Simulation summary

At the ωB97M-V with measured sublimation enthalpies level, the reaction Ru(acac)3(g) + 2 CH3OH(g) → Ru(s) + Hacac(g) + 9/2 CH3CHO(g) + 3/2 CH2CO(g) (Hacac: acetylacetone (enol), acac: acetylacetonate) (remark: this method missed its lab check) shows a reaction enthalpy at 298 K of 2.38 eV. At the HSE06 level, the (Si$_{\mathrm{C}}$–F$_{\mathrm{i}}$) defect complex in 4H-carborundum (4H polytype, charge 0, spin 1/2, on the hexagonal site of C, about Cs symmetry, nucleus: C with 4 Si at 1.85 to 1.91 Å, 3.19 Å from the atom with the most spin, mean of 2 alike) (remark: this charge is never the stable one) shows a principal ¹³C hyperfine value (smallest in size) of 3.35 MHz, a principal ¹³C hyperfine value (middle in size) of 3.62 MHz, a principal ¹³C hyperfine value (largest in size) of 17.4 MHz and a core-polarization part of the isotropic ¹³C hyperfine coupling of -4.64 MHz. According to DD-PBE0 on HSE06 geometries, the Ti$_{\mathrm{i}}$ defect in diamond-cubic germanium (Fd-3m, no. 227) (at the measured lattice, charge +1, spin 3/2, about Td symmetry, nucleus: Ge with 4 Ge at 2.44 to 2.45 Å, 4.71 Å from the atom with the most spin, mean of 12 alike) (remark: the isotropic part lacks core polarization) has an isotropic ⁷³Ge hyperfine coupling a of -0.91 MHz and an axial ⁷³Ge hyperfine coupling b (A∥ = a + 2b) of 0.03 MHz. At the r2SCAN level, the 14 O atoms (those within 4 Å of the defect) at an O vacancy holding one H (charge -1; as H on metal; the missing O was bonded to 1 In and 3 Zn; nearest metals Zn at 2.2 Å, Zn at 2.2 Å, Zn at 2.2 Å, In at 2.3 Å and Zn at 2.7 Å) in amorphous ternary oxide containing indium and zinc in a mole ratio of 1 to 1 (remark: not checked against measurements; a learned potential made the glass; it may ionize in a larger cell; metals trap two of the electrons, and in HSE06 such forms are almost never as stable as charge +1; without the cell's charged background, about 0.2 eV higher per unit of positive charge) shows a mean initial-state O 1s binding-energy shift (relative to the same atoms without the defect) of 0.10 eV.